Calculated properties

TiNi4As2 (space group P42/mnm) by DFT-r2SCAN -> principal component of the electric field gradient at the titanium site -1.34 ×10²¹ V/m², EFG asymmetry parameter η at the Ti site 0.18, magnitude of the Ti quadrupole coupling constant 8.02 MHz, highest nuclear quadrupole resonance frequency of titanium 1.71 MHz, principal component of the electric field gradient at the nickel site -2.31 ×10²¹ V/m², EFG asymmetry parameter η at the Ni site 0.65
NdNiB$_{5}$O$_{10}$ (space group #14) by r2SCAN+U -> mean Bader atomic volume of neodymium 15.4 Å3, mean Bader atomic volume of nickel 9.7 Å3, mean Bader atomic volume of boron 1.3 Å3, mean Bader atomic volume of oxygen 12.4 Å3
Li$_{2}$CeNdSe$_{4}$ (space group #10) by DFT-HSE06 (remark: 4f levels left out) -> theoretical band gap E$_{g}$ 2.23 eV
K$_{3}$SbBr$_{6}$ (space group #14), 121Sb nuclear gamma resonance (NGR) spectrum by r2SCAN+rVV10 -> Sb IS vs. InSb -9.89 mm/s, quadrupole coupling eQV_zz at the Sb site -0.73 mm/s, principal component of the electric field gradient at the antimony site 1.66 ×10²¹ V/m², EFG asymmetry parameter η at the Sb site 0.44
Li$_{2}$MoOF$_{5}$ (space group #8) by r2SCAN+U -> effective valence band density of states (300 K) 7.5e+20 cm^-3, splitting between the top valence band and the next same-spin band 2.11 eV, energy offset to the valence-band maximum of the other spin channel 2.27 eV
Ca$_{2}$LaNi$_{2}$Pt$_{7}$ (space group #166) by DFT-r2SCAN -> average net Bader charge per Ca atom 1.42 e, average net Bader charge per La atom 1.70 e, average net Bader charge per Ni atom 0.15 e, average net Bader charge per Pt atom -0.69 e
Ag$_{3}$Ga$_{2}$Al$_{6}$ (space group #166) by DFT-r2SCAN -> shortest Ag–Al bond length 2.78 Å, shortest Ga–Al bond length 2.79 Å, minimum Al–Al interatomic distance 2.80 Å
C12H11NO3 (space group P-1) by r2SCAN + SOC -> magnitude of the valence-band spin splitting 0.00 meV, valence-band spin-splitting strength α$_{v}$ 0.00 eV Å, magnitude of the conduction-band spin splitting 0.00 meV, CB spin-splitting coefficient α 0.00 eV Å
K$_{3}$TaSe$_{2}$S$_{2}$ (space group #42) by r2SCAN+rVV10 -> DOS effective mass m$_{d}$* of the conduction band 1.3 m_e, CB effective density of states at 300 K 3.6e+19 cm^-3, energy separation to the next conduction band 0.09 eV, m$_{h}$* 1.3 m_e, DOS effective mass m*$_{DOS}$ (holes) 1.3 m_e, effective valence band density of states (300 K) 3.8e+19 cm^-3
K2Hg3Ge2S8 (space group C2) by r2SCAN+rVV10 -> linear pressure coefficient of E$_{g}$ -95.2 meV/GPa, theoretical hydrostatic deformation potential of the gap (dE_g/dlnV) 2.29 eV, theoretical direct-gap volume deformation potential a$_{V}$ 3.44 eV, bulk modulus 24.1 GPa
V$_{2}$Co$_{2}$Ir (space group #127) by DFT-r2SCAN -> theoretical electronic band gap E$_{g}$ with SOC included 0.00 eV
CaCo$_{2}$B$_{2}$N (space group #139) by DFT-r2SCAN -> Drude plasma frequency 3.12 eV, Fermi velocity v$_{F}$ (rms) 3.21 ×10⁵ m/s, resistivity–mean free path product (ρλ) 16.8 ×10⁻¹⁶ Ω m², minimum plasma energy ħω_p 1.96 eV, max. plasma freq. 3.56 eV, ρλ product along the best axis 12.7 ×10⁻¹⁶ Ω m²
half-Heusler TiRhSb by DFT-r2SCAN -> ΔE(VB1–VB2) 0.00 eV
Mg$_{3}$Ga$_{2}$Sn (space group #123) by DFT-r2SCAN -> interband part of Im ε(ω) at a photon energy of 3 eV 13, interband part of Im ε(ω) at a photon energy of 5 eV 2.0
MnGeTe$_{3}$ (space group #148) by r2SCAN+rVV10 -> enthalpy of formation -0.27 eV per atom
Y$_{3}$Au$_{4}$Al$_{2}$ (space group #38) by DFT-r2SCAN -> mean Bader atomic volume of yttrium 15.2 Å3, mean Bader atomic volume of gold 29.8 Å3, mean Bader atomic volume of aluminum 12.1 Å3
BaCuO$_{2}$ (space group #63) by DFT-r2SCAN -> magnetic moment 0.00 μB per atom
Ba7CaIr2O12 (space group R32) by DFT-HSE06 -> theoretical minimum direct energy gap 1.33 eV
Ti$_{4}$Ta$_{2}$C$_{3}$As$_{3}$ (space group #15) by DFT-r2SCAN -> mean atomic volume 13.6 Å3/atom
LaRhZn$_{4}$ (space group #216) by DFT-r2SCAN -> ΔE(VB1–VB2) 1.44 eV
La6InBi (space group P4/mmm) by DFT-r2SCAN -> shortest La–In bond length 3.58 Å, minimum La–La interatomic distance 3.58 Å, shortest La–Bi bond length 3.60 Å
HfV2O6 (space group C2/m) by r2SCAN+U -> B/G 1.87, P-wave velocity V$_{P}$ 5.08 km s⁻¹, transverse elastic wave velocity v$_{t}$ 2.84 km s⁻¹, v$_{m}$ 3.16 km s⁻¹, Debye temperature θ$_{D}$ 394 K, κ$_{L}$,min 1.1 W/(m K)
CaCd2Sb2 (space group P-3m1) by r2SCAN+rVV10 -> C$_{11}$ 88.7 GPa, C$_{12}$ 33.7 GPa, C$_{13}$ 25.6 GPa, C$_{33}$ 75.4 GPa, C$_{44}$ 17.8 GPa, C$_{14}$ 1.4 GPa
NaLiO2 (space group P63/mmc) by DFT-r2SCAN -> ΔE(VB1–VB2) 0.00 eV